Simulation summary

Formula	Symmetry	Case	Theory	Remark	Result
Au5Ag4In2	#55	(100) slab, 10.5 Å slab	HSE06	-	calculated bandgap 0.00 eV
awaruite (Ni3Fe)	-	Rh on the Fe site, substitution level 1/8	PBEsol+DMFT	-	largest lasting magnetic moment of any d shell in the paramagnetic regime 2.610 μB; largest unscreened (instantaneous) d-shell local moment 2.802 μB
wurtzite magnesium telluride	-	Ru on the Mg site, substitution level 1/18	HSE06	-	lattice parameter a 4.586 Å; c 7.348 Å; average nearest-neighbor distance at the 4-coordinate dopant site 2.675 Å; lattice volume change on a per-atom basis -0.926 %
CsReCl6	#148	-	LDA	-	calculated bandgap 0.00 eV
A15 V3Au	Pm-3n	As substituting for V, 1 in 24	OFR2	doubtful: it includes the strain energy of another functional's geometry	energy of substitution 0.17 eV
Ag2Te2Se	#12	(010) slab, 8.2 Å slab	HSE06	-	N(E) within ~0.2 eV of E_F 0.297 states/eV per atom
BeCdSe2	#31	(100) slab, 5.8 Å slab	HSE06	-	average nearest-neighbor distance 2.289 Å; separation of the film's two opposite outermost atomic planes 4.515 Å; minimum atomic pair distance r_min 2.149 Å
Mn2Fe3Al3	#71	(010) slab, 5.9 Å slab	r2SCAN	-	total magnetic moment per atom 1.37 μB per atom